{"formula": "amorphous Si3N4 with 4.3×10¹⁴ cm⁻² NH2 and 4.3×10¹⁴ cm⁻² NH", "case": "reaction N-H* + Mo(NMe2)4 → N-Mo(NMe2)3* + HNMe2 (Mo(NMe2)4 = tetrakis(dimethylamido)molybdenum) at a full inhibitor layer of acetic acid (bound by AcOH + NH2* → C2H3O2* + NH3; 4.3 per nm²), 1.16 nm² surface unit cell, gas-phase pressure of 10 Pa", "xc": "transition-state theory on HSE06-D3(BJ)//r2SCAN+rVV10", "remark": "not checked against measurements; its edge-sharing tetrahedra may be unusually reactive; one patch of a glass that a learned potential made; the slab has a lower form; with estimated vibrations", "Arrhenius activation energy of the reaction from the adsorbed state at 250 °C [eV]": 2.09, "log10 of the first-order rate constant for reaction of the adsorbed species, in s⁻¹, at 250 °C": -8.2, "decadic logarithm of the reaction probability per incident molecule at 250 °C": -20.8}
{"formula": "ZrN", "sg": "Fm-3m", "case": "free-standing 0.49 nm thick (110) film, 3 atomic layers", "xc": "PBEsol on rescaled r2SCAN geometries", "remark": "this method missed its lab check on elements' work functions", "work function Φ [eV]": 3.33}
{"formula": "N dangling bond (backed by three Ga) near the interface of SiO2 on GaN(1-100)", "case": "0.7 Å into the GaN from interface 2, total charge 0, reaction: N• + H2 → N-H + H", "xc": "HISS + transition-state theory with a kT/h prefactor", "remark": "one path at one site in one model; not checked against measurements", "log10 of the forward rate constant (s⁻¹) from the ZPE-corrected barrier at 125 °C": 9.4, "log10 of the forward rate constant (s⁻¹) from the ZPE-corrected barrier at 400 °C": 11.1, "log10 k_r (s⁻¹, ZPE-corrected, T = 125 °C)": 3.9, "log10 k_r (s⁻¹, ZPE-corrected, T = 400 °C)": 7.8}
{"formula": "elementary step Zn(C2H5)F* + * → ZnF* + C2H5* on W(110)", "xc": "harmonic transition-state theory on RPBE//rev-vdW-DF2", "remark": "no saddle, as the path falls straight to the products; further bonds break past the saddle", "log10 of the reverse rate constant in s⁻¹ at 300 °C, per site at unit coverages": 7.3, "reactive sticking coefficient at 300 °C (log10)": 0.0}
{"formula": "Cu on W's site in amorphous W64B20N16", "case": "mean over sites", "xc": "r2SCAN", "remark": "a learned potential made the glass", "net Bader charge of Cu [e]": 0.00, "atomic volume of Cu from Bader analysis [Å^3]": 11.2, "local moment on the Cu atom [μ_B]": 0.0, "NN distance around Cu [Å]": 2.21}
{"formula": "ferroelectric Pca2_1 Hf0.5Zr0.5O2(001) film sandwiched between Ti-terminated TiN(111) electrodes under short-circuit conditions", "case": "8 cation planes thick, ordered alloy, rock-salt TiN strained to fit the film, abrupt single-domain model, polarization counted from cubic fluorite, with 1/2 O added for each outermost cation at its top interface", "xc": "r2SCAN+rVV10", "remark": "not checked against measurements; such voltages were far off in lab checks, mostly with the wrong sign", "built-in voltage V_bi (top minus bottom electron barrier, D = 0) [V]": -0.16}
{"formula": "orthorhombic Pca2_1 Hf0.5Zr0.5O2 with Y and Gd on 3.12% and 3.12% of the cation sites and compensating V_O on 1.56% of the O sites", "case": "zero stress, single Hf15Zr15YGdO63 SQS, homogeneous polarization switching via Pbcm, O ions crossing the cation planes", "xc": "r2SCAN", "remark": "not checked against measurements", "polarisation switching barrier [meV per formula unit]": 155.4, "energy difference between the reversed and initial states at fixed dopant positions [meV per formula unit]": 3.6, "half the switched polarization along c [μC/cm2]": 67.5}
{"formula": "rearranged model of F-containing a-Al2O3 with HF adsorbed at an areal density of 1.8 nm⁻²", "case": "lateral cell area of 1.11 nm²", "xc": "HSE06//r2SCAN+rVV10", "remark": "a rebuilt layer, which a real surface needn't reach; one patch of a glass that a learned potential made", "valence band maximum of the slab's upper half relative to vacuum [eV]": -9.38, "lowest unoccupied eigenvalue of the upper half of the slab, aligned to the vacuum level [eV]": -2.82}